amorphous InGaZnO4 of low density (4.75 g/cm³), In atom (with a share of the trapped electrons; neighbours O at 2.14, 2.14, 2.20 and 2.31 Å; nearest metal Ga at 2.78 Å; 1.9 Å from the defect) at an O vacancy (charge 0; the missing O was bonded to 1 In, 1 Ga and 1 Zn; nearest metals Ga at 1.5 Å, In at 1.9 Å, Zn at 2.2 Å, Ga at 3.3 Å and Ga at 3.4 Å) / HSE06 ΔSCF on r²SCAN geometries (remark: not checked against measurements; a learned potential made the glass) / In 3d core-level binding energy shift relative to the In average in the defect-free film -1.09 eV
SiO2(101) (α-cristobalite, 4.9 single SiOH/nm²), reaction O-[C3H9Si]* + Ru(EtCp)2 → O-Ru(EtCp)* + [C3H9Si]EtCp (Ru(EtCp)2 = bis(ethylcyclopentadienyl)ruthenium) at a full inhibitor layer of (dimethylamino)trimethylsilane (bound by SiMe3(NMe2) + H* → SiC3H9* + C2H7N; 2.5 per nm²), less one molecule per cell,, 1.63 nm² cell / HSE06-D3(BJ)//r²SCAN+rVV10 (remark: not checked against measurements; the separated products may be too high) / net reaction energy with reactants and products at infinite separation 3.47 eV
reaction Ru(EtCp)2(g) + 37/2 O2(g) → Ru(s) + 14 CO2(g) + 9 H2O(g) / rev-vdW-DF2 (remark: this method missed its lab check, putting depositions too far uphill) / E_elec(products) − E_elec(reactants) -76.09 eV / free energy of reaction, ΔG_r, at 200 °C and a partial pressure of 1 bar for each gas -77.74 eV / free energy of reaction, ΔG_r, at 300 °C and a partial pressure of 1 bar for each gas -78.18 eV / free energy of reaction, ΔG_r, at 400 °C and a partial pressure of 1 bar for each gas -78.62 eV